Simulation summary

Crystal, Symmetry, Case, Functional, Remark, Surface energy γ [J m-2]
hexagonal ordered ScAs0.5P0.5, P6_3/mmc, (10-11) facet, r2SCAN meta-GGA, -, 1.36
orthorhombic HgAlSiO5H, Pnma, (110) facet, r2SCAN meta-GGA, -, 0.83
triclinic Nb38TaO40, P1, (120) facet, r2SCAN meta-GGA, -, 1.69
tetragonal ordered Cd0.8Zn0.2O, I4/m, (100) facet, r2SCAN+rVV10, -, 1.20
orthorhombic ordered Sr0.5Ca0.5Cu2, Imm2, (121) facet, DFT (PBEsol), -, 0.81
Ni5Pd, Cmmm, (131) surface, r2SCAN meta-GGA, -, 1.88
rhombohedral PtNi3Mg2, R-3m, (11-23) facet, r2SCAN meta-GGA, -, 1.73
monoclinic Al7Co8Y9, Pm, (101) facet, r2SCAN meta-GGA, -, 1.27
monoclinic CeK2O3, C2/m, (10-1) facet, r2SCAN meta-GGA, -, 0.45
tetragonal Ca4Sr4Ba4H5F19, P-42m, (111) facet, r2SCAN meta-GGA, -, 0.45
triclinic KB2C4N, P1, (001) facet, r2SCAN+rVV10, -, 0.38
tetragonal CoFe4, I4/mmm, (100) facet, r2SCAN meta-GGA, -, 2.70
orthorhombic Sn2RhMg, Pnma, (210) facet, r2SCAN meta-GGA, -, 0.71
triclinic Al5Li3Te8, P1, (10-2) facet, r2SCAN+rVV10, perhaps lowered by a distortion, 0.47
hexagonal La2BaO4, P6_3mc, (10-10) facet, r2SCAN+rVV10, -, 1.11
monoclinic CrMgO4, C2/m, "(001) facet, ISPIN = 1", r2SCAN+rVV10, -, 0.58
triclinic V2Ba2O7, P-1, (100) facet, r2SCAN meta-GGA, -, 0.46
orthorhombic AlZr3Ge2Si3, Cmcm, (130) facet, r2SCAN meta-GGA, -, 1.68
rhombohedral Sc6B6N2HF, R3m, (0001) facet, r2SCAN meta-GGA, -, 0.07
tetragonal GaZn2AgSe4, I-42m, (001) facet, r2SCAN meta-GGA, -, 0.46
orthorhombic GaIn5Rh3Te, Fmm2, (131) facet, r2SCAN meta-GGA, -, 0.93
monoclinic V4TlSe4S4, Cm, (11-2) facet, r2SCAN meta-GGA, perhaps lowered by a distortion, 0.18
hexagonal Ta7Cu3O19, P6_3/m, (10-10) facet, r2SCAN meta-GGA, may be polar, 1.17
rhombohedral PbBaTe2, R-3m, (0001) facet, r2SCAN+rVV10, -, 0.45
tetragonal Al2ZrMg, P4/mmm, (100) facet, r2SCAN meta-GGA, -, 1.50
MoO3, P63/m, (11-20) surface, r2SCAN+U, -, 0.32
rhombohedral Sn3GaPd2, R3m, (01-18) facet, r2SCAN meta-GGA, -, 0.70
Cs3WAsSe3, Pnma, (011) surface, r2SCAN meta-GGA, -, 0.17
orthorhombic TaLaO4, Pbca, (101) facet, r2SCAN meta-GGA, perhaps lowered by a distortion, 1.16
orthorhombic ordered TiGe0.5Si1.5, Pmmn, (012) facet, r2SCAN meta-GGA, -, 1.51
hexagonal Na2O2, P-62m, (21-32) facet, DFT (PBEsol), may be polar, 0.66
hexagonal Pd2RuCa6, P-62m, (21-30) facet, r2SCAN meta-GGA, -, 0.63